Calculated properties

Task: estimate the r²SCAN+rVV10 result for a shorted capacitor of polar (Pca21) ZrO2 (111) between Ru(0001) electrodes (6 cation planes thick, hcp Ru strained to fit the film, abrupt single-domain model, polarization counted from cubic fluorite, with 1/2 O added and 1/2 H added for each outermost cation at its top interface, polarized away from the top interface, at the interface that the polarization points toward) (remark: not checked against measurements).
Answer: areal number density of film O to electrode Ru contacts 6.6 per nm², smallest interatomic separation between film-side O and electrode-side Ru 2.03 angstrom, mean contact distance d(O_film–Ru_electrode) 2.08 angstrom, areal number density of film Zr to electrode Ru contacts 30.6 per nm², smallest interatomic separation between film-side Zr and electrode-side Ru 2.99 angstrom and mean contact distance d(Zr_film–Ru_electrode) 3.37 angstrom

Q: What does r²SCAN+rVV10 give for a shorted capacitor of tetragonal (P42/nmc) HfO2 (100) between Ru(0001) electrodes (8 cation planes thick, clamped to the polar phase's lattice, pseudocubic indices, fourfold axis in the plane along the polar phase's long axis, hcp Ru strained to fit the film, abrupt single-domain model, at the wider of its two interfaces) (remark: not checked against measurements; the electrode is strained by up to 6.4%; the film's middle turned polar; the film reconstructed here)?
A: The areal number density of film O to electrode Ru contacts is 15.3 per nm², the smallest interatomic separation between film-side O and electrode-side Ru is 2.04 angstrom, the mean contact distance d(O_film–Ru_electrode) is 2.15 angstrom, the areal number density of film Hf to electrode Ru contacts is 25.5 per nm², the smallest interatomic separation between film-side Hf and electrode-side Ru is 2.90 angstrom and the mean contact distance d(Hf_film–Ru_electrode) is 3.39 angstrom.

Q: What does r²SCAN+rVV10 give for a short-circuited Ru(0001)/Hf0.5Zr0.5O2(111)/Ru(0001) capacitor with a polar Pca2_1 film (6 cation planes thick, ordered alloy, hcp Ru strained to fit the film, abrupt single-domain model, polarization counted from cubic fluorite, with Zn in place of all the outermost cations and 1 O removed for each outermost cation at its top interface, polarized toward the top interface, at the interface that the polarization points toward) (remark: not checked against measurements; the film reconstructed here)?
A: The areal number density of film O to electrode Ru contacts is 6.6 per nm², the smallest interatomic separation between film-side O and electrode-side Ru is 2.04 angstrom, the mean contact distance d(O_film–Ru_electrode) is 2.05 angstrom, the areal number density of film Zn to electrode Ru contacts is 26.5 per nm², the smallest interatomic separation between film-side Zn and electrode-side Ru is 2.49 angstrom and the mean contact distance d(Zn_film–Ru_electrode) is 2.76 angstrom.